Calculated properties

We ran r²SCAN on Cr2SbS2 in P21/m, #11 and found that its Cr 3d partial density of states at the Fermi level per eV per Cr atom is 0.34, its Sb 5s partial density of states at the Fermi level per eV per Sb atom is 0.008, its Sb 5p partial density of states at the Fermi level per eV per Sb atom is 0.36 and its S 3p partial density of states at the Fermi level per eV per S atom is 0.14. We ran r²SCAN on Ir2Hf2Mg in P4/mbm, #127 and found that its Hf 5d partial density of states at the Fermi level per eV per Hf atom is 0.69 and its Ir 5d partial density of states at the Fermi level per eV per Ir atom is 0.29. We ran r²SCAN on ZnCuRu2 in P4mm, #99 and found that its Ru 4d partial density of states at the Fermi level per eV per Ru atom is 0.70, its Cu 3d partial density of states at the Fermi level per eV per Cu atom is 0.14 and its Zn 3d partial density of states at the Fermi level per eV per Zn atom is 0.013. When SnFe2Sb2 in C2/c, #15 is calculated with r²SCAN, the Fe 3d partial density of states at the Fermi level per eV per Fe atom is 0.94, the Sn 5s partial density of states at the Fermi level per eV per Sn atom is 0.035, the Sn 5p partial density of states at the Fermi level per eV per Sn atom is 0.37, the Sb 5s partial density of states at the Fermi level per eV per Sb atom is 0.029 and the Sb 5p partial density of states at the Fermi level per eV per Sb atom is 0.28. We ran r²SCAN on ZrRhGa4 in Cmcm and found that its Zr 4d partial density of states at the Fermi level per eV per Zr atom is 0.75, its Rh 4d partial density of states at the Fermi level per eV per Rh atom is 0.32, its Ga 4s partial density of states at the Fermi level per eV per Ga atom is 0.035 and its Ga 4p partial density of states at the Fermi level per eV per Ga atom is 0.18. When Mn2TmGe2 in I4/mmm, #139 is calculated with r²SCAN, the Tm 5d partial density of states at the Fermi level per eV per Tm atom is 0.62, the Mn 3d partial density of states at the Fermi level per eV per Mn atom is 0.66, the Ge 4s partial density of states at the Fermi level per eV per Ge atom is 0.029 and the Ge 4p partial density of states at the Fermi level per eV per Ge atom is 0.18. When V2Nb3B6 in Cmmm, #65 is calculated with r²SCAN, the Nb 4d partial density of states at the Fermi level per eV per Nb atom is 0.44, the V 3d partial density of states at the Fermi level per eV per V atom is 0.83 and the B 2p partial density of states at the Fermi level per eV per B atom is 0.058. We ran r²SCAN on AuUSi in P-6m2, #187 and found that its U 6d partial density of states at the Fermi level per eV per U atom is 0.76, its U 5f partial density of states at the Fermi level per eV per U atom is 1.00, its Au 5d partial density of states at the Fermi level per eV per Au atom is 0.097 and its Si 3p partial density of states at the Fermi level per eV per Si atom is 0.23.